Computed values

r2SCAN meta-GGA predicts that an Ag substitutional on Cd (site 2 of 3) in Cd3PI3 in Pm, monoclinic (1 in 12) has a total magnetization of the cell of 1 μB and a largest local magnetic moment (spin contribution) of 0.358 μB.

DFT (PBEsol) predicts that a (10-10)-oriented film of Sc3Ru2Ir (about 8 Å thick ({211} on the underlying cubic axes), with Pt for the outermost Ir) has a computed energy band gap of 0.00 eV.

HSE06 hybrid DFT gives a Zn substitutional on In (site 1 of 4) in In4Al3As6Sb in Cm, monoclinic (1 in 12) a computed width of the largest electronic gap close to E_F of 0.847 eV and a computed energy gap between occupied and unoccupied states of 0.000 eV.

DFT (PBEsol) predicts that the (110) surface plane of Sc4HfNi5 in P4/mmm, tetragonal (8.8 Å film) has a computed energy band gap of 0.00 eV.

rSCAN predicts that a P substitutional on N (site 2 of 6) in Nb5V2CN6 in P3m1, trigonal (16.7% P) has an electronic DOS in a window of about ±0.4 eV centered on the Fermi energy of 0.319 states/eV per atom.

rev-vdW-DF2 predicts that a freestanding sheet of TaSeTe in P3m1, trigonal (4 layers) (remark: doubtful) has an E_vac − E_F of 4.79 eV.

MACE-MPA-0 (machine-learned potential) predicts that the (110) surface plane of Ca2Ru3O8 in C2/m, monoclinic (5.0 Å film) has a surface energy γ of 0.97 J/m^2.

HSE06 hybrid DFT gives Ga2GeSe in I-42d, tetragonal a formation enthalpy of -0.35 eV per atom.

DSH gives a neutral O-site vacancy (site 4 of 4) in MgO8Cl2 in P21/c, monoclinic (44-atom cell) a computed width of the largest electronic gap close to E_F of 9.976 eV and a computed energy gap between occupied and unoccupied states of 9.976 eV.

DFT (PBEsol) gives a Co substitutional on Cu in WPd3Cu2 in P4/mmm, tetragonal (1 in 8) a substitutional energy of 0.68 eV.

DFT-LDA predicts that HfTiNiSi2 in Pmc21, orthorhombic (remark: doubtful: it includes the strain energy of another functional's geometry) has a formation enthalpy of -0.81 eV per atom.

HSE06 hybrid DFT predicts that a Si substitutional on Al (next to 1 Ag, 6 Al and 5 Cu) in Ag3Cu2Al5 in Cm, monoclinic (1 in 15) has an electronic DOS in a window of about ±0.4 eV centered on the Fermi energy of 0.212 states/eV per atom.

optPBE-vdW gives TiRhZn in P-3m1, trigonal a computed energy band gap of 0.00 eV.

r2SCAN meta-GGA gives Nb2W2S5Te3 in P3m1, trigonal an electronic DOS in a window of about ±0.4 eV centered on the Fermi energy of 0.454 states/eV per atom.

DD-RSH-CAM gives a Cl substitutional on S (7-fold site) in Na2PtS2 in Cmc21, orthorhombic (1 in 12) (remark: doubtful: a hybrid seldom loses a moment, so this one has probably kept a false state from its start) a computed width of the largest electronic gap close to E_F of 2.012 eV, a computed energy gap between occupied and unoccupied states of 0.000 eV, a total magnetization of the cell of 0.000 μB and a largest local magnetic moment (spin contribution) of 0.000 μB.

r2SCAN meta-GGA gives the (100) surface plane of Cu2AlTeSe2 in Cmc21, orthorhombic (5.9 Å film) an electronic DOS in a window of about ±0.2 eV centered on the Fermi energy of 0.843 states/eV per atom.

optPBE-vdW predicts that a S substitutional on O (3-fold site) in MgNi4O8 in R-3m, rhombohedral (1 in 16) (remark: not the ground state) has a substitutional energy of 1.09 eV.

DFT-LDA predicts that the (11-20) surface plane of TiCrAlC in P-6m2, hexagonal (4.4 Å film) has an electronic DOS in a window of about ±0.2 eV centered on the Fermi energy of 0.610 states/eV per atom.

r2SCAN meta-GGA predicts that In3Ga2P4Sb in R3m, rhombohedral has an atomic volume of 25.2 Å³/atom.

DFT (PBEsol) gives the (110) surface plane of MgMnAu2 in P4/mmm, tetragonal (11.3 Å film) a magnetic moment of 1.05 Bohr magnetons per atom.

r2SCAN+SOC gives the (110) surface plane of Mg3ZrPt2 in Pmc21, orthorhombic (7.4 Å film) an E_vac − E_F of 3.72 eV.

r2SCAN meta-GGA predicts that neutral interstitial Ga in SrCa2Zn2Ga2 in R-3m, rhombohedral (28-atom cell) has an electronic DOS in a window of about ±0.4 eV centered on the Fermi energy of 0.354 states/eV per atom.

HSE06 hybrid DFT predicts that V6Mo in C2/m, monoclinic has an electronic DOS in a window of about ±0.2 eV centered on the Fermi energy of 1.084 states/eV per atom.

r2SCAN+D3(BJ) gives BiAs2SbSe2Te4 in Pm, monoclinic an atomic volume of 29.2 Å³/atom.